Simulation summary

crystal	space group	functional	volume per atom [Å3/atom]
wurtzite SiGe	P6_3mc	PET-OMat-S (machine-learned potential)	22